At the RPBE//r2SCAN+rVV10 level, the etch step (*O)2SiF2 + COF2(g) → (*O)SiF3 + *OCOF (COF2 breaking the Si-O back bond; once the site has reacted with 1 HF) on amorphous SiO$_2$ slab carrying 4.1 F atoms per nm² of surface (at the Si that starts bonded to F at 1.56, F at 1.57, O at 1.60 and O at 1.60 Å, whose 1.60 Å bond breaks, 1.45 nm² cell) (remark: r2SCAN+rVV10 missed its lab check on barriers; one patch of a glass that a learned potential made; one site of one small amorphous model; the surface is metastable, as it has a lower form) shows an activation barrier relative to the adsorbed reactants of 2.14 eV, a transition-state energy relative to the separated reactants of 2.39 eV, an activation energy of the reverse reaction of 2.15 eV and an overall reaction barrier, taken as the greatest climb from any state to one after it of 2.39 eV.
At the r2SCAN meta-GGA level, Hf dissolved interstitially in amorphous silicon nitride SiN:H with 20% H (charge 0, mean over cells) (remark: the glass is a bond-switching model; a saddle is unconfirmed; charge or spin leaves the guest in some cells; an electronic state is unsure) shows a Bader charge on the hafnium (Hf) atom at the migration transition state of 2.09 e, a total magnetisation at the diffusion saddle point of 0.0 μB, a d$_{NN}$(Hf) at the migration transition state of 1.79 Å and a saddle-point strain energy of the amorphous network during migration of 10.81 eV.
At the transition-state theory on r2SCAN+rVV10 level, a single Cr atom adsorbed at the B step edge (triangular microfacet) of Ir(111) (remark: this method missed its lab check on barriers; the search for paths was incomplete; a saddle lies slightly off the traced path; only a scale, as the barrier is under 3 kT) shows a single-path rate of terrace migration by hopping at 400 °C of 1.5e+11 s⁻¹.
According to PBEsol ΔSCF on r2SCAN+rVV10 geometries, a Cl atom (bonded to Ta) of intact adsorbed TaCl5 on bare W(110) (coverage 0.88 per nm²) (remark: not checked against measurements; partly dissociated, with a bond stretched by over 18%; at best metastable, as a reacted form is lower; a charge-transfer final state, so the main line may lie higher) has a ΔE$_B$(Cl 2p3/2) + Φ(adsorbate-free surface), relative to the average over 5 Cl bonded to Ta in gaseous TaCl$_5$ of -2.70 eV.
According to HSE06 hybrid DFT, a substitutional Ag impurity at the C site in Si$_2$CN$_4$ [#41] (remark: a further charge may be stable) has a highest stable charge state of 1 e and a lower limit of the stable charge states of -3 e.
At the r2SCAN meta-GGA level, an O atom (bonded to 3 Ga; 3.89 Å from the defect) at interstitial H (charge +1; as a hydroxyl; nearest metals Ga at 2.4 Å, Ga at 2.5 Å, Ga at 2.8 Å, Ga at 3.0 Å and Ga at 3.1 Å) in amorphous Ga$_2$O$_3$ (remark: not checked against measurements; a learned potential made the glass; includes a lasting rearrangement of the glass; without the cell's charged background, about 0.2 eV higher per unit of positive charge; with the core hole its sign may differ) shows an initial-state O 1s binding energy relative to the average for oxygen in the defect-free film of 0.12 eV and an initial-state O 1s core-level binding energy shift relative to the same atom in the defect-free structure of -0.02 eV.
At the r2SCAN meta-GGA level, an O atom (bonded to 1 In, 1 Ga and 1 Zn; to 1 In, 1 Ga and 2 Zn without the defect; 3.62 Å from the defect) at interstitial H (charge +1; as a hydroxyl; nearest metals Zn at 2.4 Å, Zn at 2.4 Å, In at 2.6 Å, Ga at 2.7 Å and In at 2.9 Å) in a-In–Ga–Zn–O with cation ratio In:Ga:Zn = 5:1:6 (remark: such values missed their lab check; a learned potential made the glass; the sign means little, as η is near 1) shows a ¹⁷O C_Q of 3.42 MHz and an asymmetry parameter η of the electric field gradient tensor of 0.97.
At the HSE06 at r2SCAN's lattice level, the vacancy-Si pair ($\mathrm{Va_{Zr}}$–$\mathrm{Si_{Zr}}$) in baddeleyite (ZrO$_2$) (charge -4, C1 symmetry, local vibrational mode: the 2nd highest of 3, mainly a stretch of O-Si) (remark: its lab check passed, but had no case like this) shows a harmonic frequency ω of 1029 cm-1.
According to dielectric-dependent range-separated hybrid r2SCAN, Se replacing one S atom in isolated 1L puckered GeS has a most stable charge state for E$_F$ at midgap of 0.00 e and an exclusively stable charge state of 0.00 e.
According to r2SCAN meta-GGA, interstitial Ir in amorphous Y$_2$O$_3$ (charge +1, mean over cells) (remark: not checked against measurements; a learned potential made the glass; a lower path may be missing) has an energy barrier to migrate 10 Å from the most stable site of 3.96 eV.
At the r2SCAN with a full core hole level, an O atom (neighbours Zn at 1.90 Å (which has 4 O), Zn at 1.98 Å (4 O), Zn at 2.00 Å (4 O), Ga at 2.11 Å (5 O)) in amorphous In-Ga-Zn oxide (In:Ga:Zn = 2:1:3) (defect-free, quenched sample 3, 1 eV broadening, energy scale calibrated to ZnO's measured peak) (remark: not checked against measurements; a learned potential made the glass) shows an absolute height of the 1st of 3 peaks in the oxygen K-edge absorption spectrum of 0.93 Mb, a σ$_{peak}$ (O K-edge, 2nd of 3 peaks) of 0.89 Mb and an O K-edge NEXAFS cross section at the 3rd of 3 maxima of 0.47 Mb.
According to HSE06 hybrid DFT, a Si vacancy near the interface of SiO2 on 4H-SiC(11-20) (5.3 Å into the 4H-SiC from interface 1, at a site bonded to 4 C) (remark: one site in one model; the defect moves or rebonds away from this site; this method missed its lab check) has an E$_t$ − E$_v$ (+1/-1), a-SiO$_2$ of 4.39 eV and an E$_c$ − E(+1/-1), amorphous SiO$_2$ of 3.08 eV.
According to r2SCAN+rVV10 on rescaled r2SCAN geometries, P trapped at a vacancy of Al in Ti$_2$AlC [#194] (P next to 6 Ti and 6 Al, including the vacancy's formation, P taken from PH3 with release of H2, removed Al referred to the pure element) (remark: not checked against measurements) has an E$_{sol}$ (no ZPE) of -0.95 eV and a heat of solution with the ZPE correction calculated in r2SCAN of -1.16 eV.
At the PW6B95-D3(BJ)//ωB97X-D3(BJ) level, the reaction of WO(OH)2F2 with H2O to form WO(OH)3F and HF in the gas phase (remark: the same calculation in ωB97M-V missed its lab check on activation energies; the saddle lies below the separated products) shows an activation enthalpy at 298 K relative to the separated reactants on the singlet surface of 1.4 kJ mol⁻¹.
At the r2SCAN ΔSCF on r2SCAN+rVV10 geometries level, a Si atom (in H5Si2; bonded to 3 H and Si) of reacted Si2H6 (split into H5Si2 (on Hf and O) and H (on Hf)) on bare monoclinic HfO2(001) (coverage 0.95 per nm²) (remark: not checked against measurements; the surface is metastable, as it has a lower form; other products may be lower) shows a Si 2p3/2 core-level shift with respect to Si bound to 3 H and another Si in gaseous Si$_2$H$_6$ of -0.53 eV, a Si 2p3/2 BE shift due to initial-state effects (ref. Si bound to 3 H and Si in Si$_2$H$_6$ vapour) of 0.60 eV and a relaxation contribution to the Si 2p3/2 chemical shift, referenced to silicon bonded to 3 H and one Si in the free Si$_2$H$_6$ molecule of -1.13 eV.
According to DD-RSH-CAM, a substitutional Cd impurity at the Ti site in tetragonal perovskite BaTiO$_3$ (remark: the perfect host is probably unstable at 0 K; set by a bond between the host's own atoms, which hardly bind the guest) has a (0/2−) level relative to the valence band maximum of 1.11 eV and a (0/2−) level's depth below the conduction band minimum of 3.20 eV.